Simulation summary

orthorhombic Pb$_4$SnTe$_5$(100) surface (Immm), 9.1 Å thick film by HSE03 → ionisation energy 4.78 eV
GaAl7P3As5 (Pm), neutral As vacancy (site 4 of 5), 32-atom cell by HSE06 (remark: doubtful) → net spin magnetisation per cell 1 Bohr magnetons